DFT results

[rev-vdW-DF2] Ni2 P1 S6 Sb1 in P31m, No. 157 (remark: doubtful: the moment doesn't fit the electron count, so bands are partly filled on this k-mesh): calculated energy gap between occupied and unoccupied states = 0.000 eV
[DFT-PBE] Co4 Ge1 Si3 in R3, No. 146, point defect Cu_Co (next to 6 Co, 1 Ge and 6 Si), substituted fraction x = 1/16: calculated energy gap between occupied and unoccupied states = 0.000 eV
[DFT-PBEsol] As6 Ga5 In1 in Pmm2, No. 25, neutral point defect Asᵢ, supercell of 24 atoms: calculated energy gap between occupied and unoccupied states = 0.000 eV
[hybrid DFT (HSE06)] Ba3 Si4 in P4₂/mnm, No. 136, point defect Cs_Ba (site 2 of 3), substituted fraction x = 1/12: calculated energy gap between occupied and unoccupied states = 0.000 eV, total spin moment per cell = 0.979 μB, highest spin magnetic moment among all atomic sites = 0.050 μB
[rev-vdW-DF2] S2 Se1 Te1 W2 in P3m1, No. 156, neutral point defect V_W (next to 3 S and 3 Se), supercell of 24 atoms: calculated energy gap between occupied and unoccupied states = 0.000 eV
[AM05] S4 Se4 Sn3 Ti1 in Cm, No. 8, point defect P_S (site 2 of 3), with 12.5% phosphorus: calculated energy gap between occupied and unoccupied states = 0.000 eV
[r2SCAN0] Ge1 N8 Si3 Zn4 in P1, No. 1, neutral point defect V_N (site 2 of 8), supercell of 32 atoms: calculated energy gap between occupied and unoccupied states = 2.198 eV, total spin moment per cell = 1 μB, highest spin magnetic moment among all atomic sites = 0.167 μB
[DFT (LDA)] half-Heusler ScAuSn in F-43m, No. 216: calculated energy gap between occupied and unoccupied states = 0.144 eV
[DFT (LDA)] Ge3 Si3 Sn2 in P3m1, No. 156, point defect Mn_Si (site 3 of 3), substituted fraction x = 1/12 (remark: doubtful: the moment doesn't fit the electron count, so bands are partly filled on this k-mesh): calculated energy gap between occupied and unoccupied states = 0.000 eV
[PW91] Cd1 O2 Zn1 in P3m1, No. 156, point defect Fe_Zn (site 2 of 3), substituted fraction x = 1/9 (remark: doubtful: the moment doesn't fit the electron count, so bands are partly filled on this k-mesh): calculated energy gap between occupied and unoccupied states = 0.000 eV
[PBE+D3] Cd2 Hg2 Se1 Te3 in R3m, No. 160, point defect Sb_Hg (next to 4 Te), substituted fraction x = 1/8: calculated energy gap between occupied and unoccupied states = 0.000 eV
[HSE03] In2 N1 P1 in P-4m2, No. 115, point defect Ge_P, substituted fraction x = 1/8: calculated energy gap between occupied and unoccupied states = 0.000 eV
[DFT-PBEsol] In3 P2 Sb1 in P3m1, No. 156, point defect Te_Sb, substituted fraction x = 1/4: calculated energy gap between occupied and unoccupied states = 0.000 eV
[DFT (r2SCAN)] Ag2 O1 in Cmme, No. 67, point defect N_O, biaxial ε_∥ = +1.6% on (110), 12.5% N: calculated energy gap between occupied and unoccupied states = 0.000 eV
[PBE+D3] Al1 In1 P2 in R3m, No. 160, point defect Te_P (site 5 of 8), with 3.12% tellurium: calculated energy gap between occupied and unoccupied states = 0.000 eV
[DFT-PBEsol] trigonal Te in P3₁21, No. 152, point defect Sb_Te, with 1.85% antimony: calculated energy gap between occupied and unoccupied states = 0.000 eV
[hybrid DFT (HSE06)] B4SbP3 in P-43m, neutral P vacancy, 32-atom cell: calculated energy gap between occupied and unoccupied states = 0.000 eV
[PBE+D3(BJ)] laitakarite (Bi₄Se₃), neutral point defect Se_Bi (next to 3 Bi and 3 Se), supercell of 28 atoms: calculated energy gap between occupied and unoccupied states = 0.000 eV
[DFT (LDA)] hexagonal Na₃Bi in P6₃/mmc, No. 194, neutral point defect V_Bi, supercell of 24 atoms: calculated energy gap between occupied and unoccupied states = 0.000 eV
[PBEsol+D3] α-AgGaO₂, neutral point defect Oᵢ, supercell of 28 atoms: calculated energy gap between occupied and unoccupied states = 0.089 eV
[DFT (LDA)] scheelite-type ZrGeO₄, neutral point defect V_O, supercell of 24 atoms: calculated energy gap between occupied and unoccupied states = 2.540 eV
[HSE03] B1 Ga1 Sb2 in P-4m2, No. 115, neutral point defect Bᵢ, supercell of 64 atoms (remark: doubtful: the step to a band edge, which was taken from another method's bands, may not hold here): calculated energy gap between occupied and unoccupied states = 0.000 eV
[AM05] Hf1 Se1 Si1 in P4/nmm, No. 129, biaxially strained by -1% in the (001) plane: calculated energy gap between occupied and unoccupied states = 0.000 eV
[DFT-PBE] cubic CdSe in F-43m, No. 216, point defect Al_Cd, substituted fraction x = 1/16: calculated energy gap between occupied and unoccupied states = 0.000 eV